TlMgF3 [Pm-3m]; r²SCAN+U, scaled to measurement; photoluminescence (PL) emission energy of divalent manganese from r2SCAN with a Hubbard U correction 2.17 eV
Zn3BeSe4 [P-43m]; r²SCAN+U, scaled to measurement; photoluminescence (PL) emission energy of divalent manganese from r2SCAN with a Hubbard U correction 2.09 eV
CaAl₂Sb₂O₇ [R32]; r²SCAN+U, scaled to measurement (remark: relaxed in a mixed state, so perhaps too high); photoluminescence (PL) emission energy of divalent manganese from r2SCAN with a Hubbard U correction 2.25 eV
trirutile MgTa₂O₆; r²SCAN+U, scaled to measurement; photoluminescence (PL) emission energy of divalent manganese from r2SCAN with a Hubbard U correction 1.80 eV
Ba₂CaWO₆ [Fm3̄m]; r²SCAN+U, scaled to measurement; photoluminescence (PL) emission energy of divalent manganese from r2SCAN with a Hubbard U correction 1.92 eV
LiCd₂GaS₄ [Pmn2₁]; r²SCAN+U, scaled to measurement; photoluminescence (PL) emission energy of divalent manganese from r2SCAN with a Hubbard U correction 2.31 eV
ZnAlON [Pmc2₁]; r²SCAN+U, scaled to measurement; photoluminescence (PL) emission energy of divalent manganese from r2SCAN with a Hubbard U correction 1.80 eV
Ca₅AlTi₃TaSi₅O₂₅ [P1̄]; r²SCAN+U, scaled to measurement; photoluminescence (PL) emission energy of divalent manganese from r2SCAN with a Hubbard U correction 1.92 eV